Formula & Space group & System & Functional & Remark & Result \\
\hline
Cu$_{2}$SiO$_{3}$ & Cmc2$_{1}$ & n-type carriers & r²SCAN+SOC & - & Seebeck coefficient α for a doping density of 1e+18/cm³ at 300 K -466 μV/K; Seebeck coefficient α for a doping density of 1e+19/cm³ at 300 K -271 μV/K; Seebeck coefficient α for a doping density of 1e+20/cm³ at 300 K -105 μV/K; Seebeck coefficient α for a doping density of 1e+21/cm³ at 300 K -26 μV/K \\
SrZnNiF6 & P-31c & at 300 K & r²SCAN+U & - & force from third-order IFCs as % of that from second-order IFCs at classical thermal displacements 23; % of heat-carrying phonon scattering from 4ph processes 9; off-diagonal contribution to lattice thermal conductivity in percent 13 \\
CaMgIn$_{4}$S$_{8}$ & R3m & - & HSE06+SOC & - & intrinsic carrier density at 900 K 5.1e+15 cm⁻³ \\
ordered W$_{0.5}$Mo$_{0.5}$Te$_{1.5}$Se$_{0.5}$ & P3m1 & - & r²SCAN+rVV10 & - & vibrational free energy F$_{vib}$ at T = 50 K 30 meV/atom; vibrational free energy F$_{vib}$ at T = 100 K 26 meV/atom; vibrational free energy F$_{vib}$ at T = 200 K 6 meV/atom; vibrational free energy F$_{vib}$ at T = 298 K -25 meV/atom; vibrational free energy F$_{vib}$ at T = 600 K -162 meV/atom; vibrational free energy F$_{vib}$ at T = 1000 K -404 meV/atom \\
InAsS$_{3}$ & Pnma & at 300 K & r²SCAN+rVV10 & - & force from third-order IFCs as % of that from second-order IFCs at classical thermal displacements 17; % of heat-carrying phonon scattering from 4ph processes 7; off-diagonal contribution to lattice thermal conductivity in percent 15 \\
Ba2Ag2AsP & P-6m2 & at 300 K & r²SCAN+rVV10 & - & a-axis lattice thermal conductivity 3.2 W/(m K); b-axis lattice thermal conductivity 3.2 W/(m K); lattice thermal conductivity along the c axis 2.8 W/(m K) \\
Li$_{2}$ZnGeO$_{4}$ & Pmn2$_{1}$ & n-type carriers & r²SCAN+SOC & - & highest power factor normalised by the relaxation time at 300 K 2.6 ×10¹⁰ W/(m K² s); highest power factor normalised by the relaxation time at 600 K 7.2 ×10¹⁰ W/(m K² s); highest power factor normalised by the relaxation time at 900 K 13 ×10¹⁰ W/(m K² s) \\
MgIn$_{2}$GeN$_{4}$ & I$\bar{4}$2m & - & r²SCAN & - & C11 212 GPa; C12 113 GPa; C13 127 GPa; C33 187 GPa; C44 107 GPa; C66 95.1 GPa \\
MgZn$_{2}$BeO$_{4}$ & I$\bar{4}$2m & holes & r²SCAN+SOC & - & Seebeck coefficient α for a doping density of 1e+18/cm³ at 900 K 835 μV/K; Seebeck coefficient α for a doping density of 1e+19/cm³ at 900 K 637 μV/K; Seebeck coefficient α for a doping density of 1e+20/cm³ at 900 K 440 μV/K; Seebeck coefficient α for a doping density of 1e+21/cm³ at 900 K 250 μV/K \\
Ga$_{2}$Se$_{5}$ & I4/m & n-type carriers & HSE06+SOC & - & highest power factor normalised by the relaxation time at 300 K 19 ×10¹⁰ W/(m K² s); highest power factor normalised by the relaxation time at 600 K 50 ×10¹⁰ W/(m K² s); highest power factor normalised by the relaxation time at 900 K 75 ×10¹⁰ W/(m K² s) \\
ordered AgGa$_{0.5}$Al$_{0.5}$O$_{2}$ & P$\bar{3}$m1 & - & r²SCAN & - & electron-phonon contribution to the band gap temperature coefficient at 300 K (fixed lattice) -0.24 meV/K; explicit (electron-phonon) part of the zero-point shift of E$_{g}$ -215 meV; phonon-induced band gap shift at 300 K (fixed lattice, including zero-point motion) -253 meV \\
Rb6Si2O7 & P21/c & - & r²SCAN & without LO-TO splitting & highest optical phonon frequency at Γ 945 cm⁻¹ \\